First-principles data

With r2SCAN, we obtain for Li segregated at the Σ3 (111)[11̄0] symmetric tilt grain boundary in fcc Cu (solute coverage of one atom per 0.66 nm²) (remark: only its sign was checked against measurements) a Rice-Wang change in work of separation per solute atom, solute left in its as-cleaved position (negative if embrittling) of -0.37 eV and a ΔW_sep (solute at its as-cleaved surface site) of -0.09 J/m2.

Calculations on Ar at the Σ17 (530)[001] symmetric tilt boundary in bcc Mo (solute coverage of one atom per 0.87 nm²) with r2SCAN (remark: only its sign was checked against measurements) yield a Rice-Wang change in work of separation per solute atom, solute left in its as-cleaved position (negative if embrittling) of -4.93 eV and a ΔW_sep (solute at its as-cleaved surface site) of -0.91 J/m2.